DFT results

CuMgY (P-62m, hexagonal)
functional: DFT-r2SCAN
atomic volume: 21.3 Å^3/atom

NiGeAs₂O₆ (R3, rhombohedral)
functional: r2SCAN+rVV10
magnetization M: 0.00 μB/atom

Cs5Na3Br8 (Pmmm), gap: G0W0, wavelength: 589, thickness: 500
functional: an independent-particle absorption spectrum (r2SCAN+rVV10, shifted to G0W0's gap)
theoretical absorption onset relative to the band gap: 0.12 eV
refractive index at 589 nm: 1.61
optical anisotropy Δn (589 nm): 0.002

BaCdS₂O₈ (P-3c1, trigonal)
functional: DFT-HSE06
magnetization M: 0.00 μB/atom